Simulation summary

| Compound | Symmetry | Case | Functional | Remark | Defect formation energy with EF halfway between the VBM and CBM [eV] |
|---|---|---|---|---|---|
| InSiS3 | C2/m | interstitial H, in the growth that favours it most | r2SCAN+rVV10 with HSE06 band edges | further charges may be stable | 1.24 |